DFT results

Crystal & Case & Theory & Remark & Result \\
\hline
amorphous InGaZnO4 with a low mass density of 5.53 g cm⁻³ & O atom (bonded to 1 Ga and 2 Zn; 3.29 Å from the defect) at an O vacancy holding two H (charge 0; as two H on metals; the missing O was bonded to 1 Ga and 2 Zn; nearest metals Zn at 1.7 Å, Ga at 2.2 Å, Zn at 2.6 Å, Zn at 3.3 Å and Ga at 3.7 Å) & HSE06 on r²SCAN geometries & such values missed their lab check; a learned potential made the glass; includes a lasting rearrangement of the glass & ¹⁷O quadrupole coupling constant (C_Q) 5.97 MHz \\
amorphous oxide with a metal composition of In:Ga:Zn = 1:3:2 & O atom (bonded to 2 Ga and 1 Zn; 3.89 Å from the defect) at an O vacancy (charge 0; the missing O was bonded to 3 Ga; nearest metals Ga at 1.4 Å, Ga at 1.7 Å, Ga at 2.1 Å, Ga at 3.5 Å and Ga at 3.5 Å) & HSE06 on r²SCAN geometries & such values missed their lab check; a learned potential made the glass; the sign means little, as η is near 1 & ¹⁷O quadrupole coupling constant (C_Q) -5.07 MHz \\
amorphous oxide with a metal composition of In:Ga:Zn = 1:1:4 & O atom (bonded to 4 Zn; 3.80 Å from the defect) at an O vacancy holding two H (charge 0; as two H on metals; the missing O was bonded to 1 Ga and 2 Zn; nearest metals Zn at 1.8 Å, Zn at 1.9 Å, Ga at 2.4 Å, Zn at 3.3 Å and Ga at 3.3 Å) & HSE06 on r²SCAN geometries & such values missed their lab check; a learned potential made the glass; the sign means little, as η is near 1 & ¹⁷O quadrupole coupling constant (C_Q) 2.67 MHz \\
amorphous oxide with a metal composition of In:Ga:Zn = 2:2:1 & O atom (of a hydroxyl; neighbours Zn at 2.00 Å (which has 4 O), Ga at 2.01 Å (6 O), In at 2.31 Å (6 O); H at 0.975 Å; 0.98 Å from the defect) at interstitial H (charge -1; as a hydroxyl; nearest metals Ga at 2.4 Å, In at 2.4 Å, Zn at 2.5 Å, Zn at 2.7 Å and In at 3.1 Å) & LAK on r²SCAN geometries & such values missed their lab check; a learned potential made the glass; metals trap two of the electrons, and in HSE06 such forms are almost never as stable as charge +1; includes a lasting rearrangement of the glass & ¹⁷O quadrupole coupling constant (C_Q) -5.74 MHz; quadrupole asymmetry parameter η 0.28 \\
amorphous oxide with a metal composition of In:Ga:Zn = 4:2:3 & O atom (neighbours Ga at 1.90 Å (which has 3 O), In at 2.07 Å (5 O), In at 2.33 Å (6 O), In at 2.40 Å (5 O); 2.42 Å from the defect) at an O vacancy (charge 0; the missing O was bonded to 2 In and 1 Ga; nearest metals Ga at 1.6 Å, In at 1.8 Å, In at 1.9 Å, In at 3.1 Å and Ga at 3.3 Å) & HSE06 on r²SCAN geometries & such values missed their lab check; a learned potential made the glass & ¹⁷O quadrupole coupling constant (C_Q) 4.06 MHz; quadrupole asymmetry parameter η 0.79 \\
amorphous oxide with a metal composition of In:Ga:Zn = 2:1:3 & O atom (bonded to 2 In and 1 Ga; 3.87 Å from the defect) at interstitial H (charge +1; as a hydroxyl; nearest metals Zn at 2.3 Å, Zn at 2.3 Å, Zn at 2.7 Å, Zn at 2.7 Å and Ga at 2.8 Å) & LAK on r²SCAN geometries & such values missed their lab check; a learned potential made the glass & ¹⁷O quadrupole coupling constant (C_Q) 5.22 MHz \\
amorphous In-Ga-Zn oxide (In:Ga:Zn = 10:1:1) & O atom (bonded to 2 In and 1 Ga; 2.94 Å from the defect) at an O vacancy (charge +2; the missing O was bonded to 2 In and 1 Zn; nearest metals In at 2.1 Å, Zn at 2.2 Å, In at 2.6 Å, In at 3.3 Å and In at 3.4 Å) & HSE06 on r²SCAN geometries & such values missed their lab check; a learned potential made the glass & ¹⁷O quadrupole coupling constant (C_Q) 4.60 MHz \\
amorphous oxide with a metal composition of In:Ga:Zn = 2:1:1 & O atom (bonded to 2 In, 1 Ga and 1 Zn; 3.89 Å from the defect) at an O vacancy holding two H (charge +2; as one H on metal and a hydroxyl; the missing O was bonded to 1 In, 1 Ga and 2 Zn; nearest metals In at 1.8 Å, Zn at 2.0 Å, Zn at 2.2 Å, Ga at 2.4 Å and Zn at 3.6 Å) & HSE06 on r²SCAN geometries & such values missed their lab check; a learned potential made the glass & ¹⁷O quadrupole coupling constant (C_Q) 0.67 MHz \\